[DFT (r2SCAN)] RePt2 (Immm, No. 71), (0 1 5) surface: E_vac − EF = 5.55 eV
[DFT (r2SCAN)] NaCoTiO4 (Pmmn, No. 59): magnetization M = 0.00 μB per atom
[DFT (r2SCAN)] Ti5Os2O2 (I4/mmm): site magnetic moment (max.) = 0.63 Bohr magnetons, spontaneous magnetization = 0.00 T, abs((N_↑ − N_↓)/(N_↑ + N_↓)) at EF = 0.00 %, energy gain of the FM state over the most stable alternative spin configuration = -29.9 meV per magnetic atom
[hybrid DFT (HSE06)] Sn3O2Br2 (C2/m, No. 12): calculated direct gap Eg^dir = 2.43 eV, calculated Eg^SOC = 2.16 eV
[DFT (r2SCAN)] Sb4SiS8 (F-43m, No. 216): magnetization M = 0.00 μB per atom
[r²SCAN+rVV10] MgHgO2 (R-3m): magnetization M = 0.00 μB per atom
[DFT (r2SCAN)] LiSr4B3N6 (Im-3m): compression modulus = 80 GPa
[DFT (r2SCAN)] YScSe3 (R3c): ΔHf = -2.04 eV atom⁻¹
[DFT (r2SCAN)] TaNb2C2HS (P-3m1, No. 164), (0001) surface: E_vac − EF = 6.22 eV
[r²SCAN+D4] La3GeTe2 (Immm): magnetization M = 0.00 μB per atom
[r²SCAN+rVV10] Cs2ScZr5N8 (P-3m1): percentage of total facet area from the dominant form in the equilibrium morphology = 70 %, Wulff shape flatness = 4.48, elongation ratio of the Wulff shape = 1, sphericity of the Wulff shape = 0.64, ΔEf (5 nm particle) = -1.534 eV atom⁻¹
[the study of a defect (r²SCAN+rVV10, against HSE06's band edges)] white P (P-1), interstitial H: defect formation enthalpy at mid-gap EF under the growth conditions most favourable to the defect = 1.84 eV
[DFT (r2SCAN)] Ba3MgSi2O8 (P-3m1), (10-10) surface: surface formation energy = 1.03 J m-2
[DFT (r2SCAN)] Ti3Al7 (C2/m, No. 12), (3 1 0) surface: surface formation energy = 1.75 J m-2
[DFT (r2SCAN)] ScNb5C6 (C2/m): rigidity modulus = 209 GPa, elastic modulus = 506 GPa
[DFT (r2SCAN)] InZrF7 (P21/c): density = 4.53 g cm⁻³, decomposition energy ΔEd (compound minus competing phases) = 13 meV per atom, E_coh per atom = 5.07 eV atom⁻¹